According to r2SCAN with HSE06 band edges, C on N's site in Cs2Pd(N3)4 [P21/c] (site 4e at 0.29 0.63 0.39, in equilibrium with the phases into which the crystal would decompose) (remark: further charges may be stable) has a formation energy in the 0 charge state with the Fermi level at the valence band maximum of 1.49 eV and a formation energy in the -1 charge state with the Fermi level at the valence band maximum of 3.19 eV.
According to r2SCAN+rVV10 with HSE06 band edges, a rubidium monovacancy (V(Rb)) in Ge1 Rb2 S3 [C2/m] (Wyck. 4i, x/a = 0.08, y/b = 0, z/c = 0.36) (remark: further charges may be stable) has a free-to-bound emission linewidth at 300 K (electron capture in charge state 0) of 0.50 eV.
According to r²SCAN, the (110) surface of Co2VAl [Fm-3m] (ending in Co2VAl over Co2VAl) has an out-of-plane displacement of outer vanadium atoms (positive away from the slab centre) of -0.04 Å, an out-of-plane displacement of outer aluminum atoms (positive away from the slab centre) of 0.11 Å and an out-of-plane displacement of outer cobalt atoms (positive away from the slab centre) of -0.12 Å.
According to r²SCAN, the (001) surface of Fe1 P1 S1 [P2_1/c] (P termination above S) has a γ_surf of 1.17 J/m².